Calculated properties

Crystal  Symmetry  System  Method  Remark  Result
scandium oxyiodide  C2/m, No. 12  ultrathin sheet, 2 monolayers  PET-OMat-S+D3(BJ) (machine-learned potential)  -  cleavage energy 0.3 J/m²
WC-type ruthenium monoboride (11-20)  -  5.7 Å slab  optPBE-vdW  -  surface energy 3.1 J/m²
SrRu2SiP  I4mm  Mn substituting for Ru, 1 in 10  PBEsol+DMFT  -  largest lasting moment of a d shell in the paramagnet 1.402 μB; largest instantaneous moment of a d shell 2.300 μB
TiHf2SiGe  Pmc2_1, No. 26  -  DFT-LDA  -  density of states within about 0.4 eV of the Fermi level 0.797 states/eV per atom
AgSCO3F3  R-3, No. 148  ultrathin sheet, 2 monolayers  rev-vdW-DF2  -  electron affinity 4.2 eV
Cu2YLaSi2  P-3m1, No. 164  -  r2SCAN meta-GGA  -  formation energy -0.7 eV per atom
NbIr  Pmma  Ru substituting for Nb (site 2 of 2), 1 in 12  r2SCAN meta-GGA  -  lattice constant a 13.70 Å; lattice constant b 2.838 Å; lattice constant c 4.837 Å; mean distance from the doped site to its 12 nearest neighbours 2.782 Å; change in volume per atom -1.221 %
LaRh2Zn5  Immm  -  PET-MAD-S 1.6 (machine-learned potential)  -  lowest optical phonon at the zone centre (negative if imaginary) 55.13 cm⁻¹
AlAg14Mg  Amm2, No. 38  neutral hydrogen interstitial (H_i), 32-atom cell, μi = μi(pure element)  r2SCAN meta-GGA  doubtful: it includes the strain energy of another functional's geometry  formation energy 0.7 eV
Ta3Ru4Al  P4/mmm  (110) surface, 10.8 Å film  DFT (PBEsol)  -  work function 4.7 eV
Zr6CO2  -  (10-10) surface slab, ca. 15 Å thick, in the ordered crystal's own setting, outermost O sites occupied by Se  vdW-DF3-opt2  -  work function 4.0 eV
Ga2Al3Zn3  R-3m, No. 166  -  MACE-MPA-0 (machine-learned potential)  -  formation energy 0.0 eV per atom
Al3RuTi2 (10-10)  P6_3/mmc, No. 194  4.4 Å slab  HSE06 hybrid DFT  doubtful: it includes the strain energy of another functional's geometry  surface energy 1.7 J/m²
AlFe4Hf  F-43m, No. 216  vanadium dopant on a hafnium site, site fraction 1/4  DFT (PBEsol)  doubtful  density of states within about 0.4 eV of the Fermi level 0.856 states/eV per atom; spin polarisation near the Fermi level -3.93 %; net spin moment of the cell 22.98 μB; largest spin moment on one atom 1.700 μB
Pt2Hf2Se3Te5  Cm, No. 8  -  HSE06 hybrid DFT  doubtful: it includes the strain energy of another functional's geometry  formation energy -0.8 eV per atom
Hf2Sc2N3 (110)  C2/m, No. 12  9.1 Å slab  HISS  -  density of states within about 0.2 eV of the Fermi level 0.422 states/eV per atom
NiVGe (001)  Pnma, No. 62  7.0 Å slab  HSE06 hybrid DFT  -  calculated band gap 0.0 eV
PdGeS3  C2/m, No. 12  platinum dopant on a palladium site (PtPd), with 16.7% platinum  HSE06 hybrid DFT  -  calculated widest gap near the Fermi level 2.238 eV; calculated gap between filled and empty levels 2.238 eV
Ru6Ti5Sb  Immm, No. 71  neutral ruthenium monovacancy (VRu) (next to 6 Ru, 1 Sb and 7 Ti), 24-atom cell, μi = μi(pure element)  MACE-MPA-0 (machine-learned potential)  -  formation energy 2.2 eV
Sn2VBaF8 (110)  P-1, No. 2  10.4 Å slab  HSE06 hybrid DFT  doubtful: the run may have ended in a false, metastable or unconverged electronic or spin state  net magnetic moment 0.2 μB per atom
Co2CuSrF8 (010)  Cmmm, No. 65  3.6 Å slab  HISS  -  calculated band gap 2.3 eV
Ga4InAs4Sb  Cm, No. 8  -  PET-OMat-S (machine-learned potential)  -  lowest optical phonon at the zone centre (negative if imaginary) 50.62 cm⁻¹
RuLa2Ca (100)  C2/m, No. 12  18.8 Å slab  HSE06 hybrid DFT  -  work function 2.7 eV
LiLa2SbO6  P21/c  (010) surface, 11.5 Å film  HSE06 hybrid DFT  -  electron affinity 2.6 eV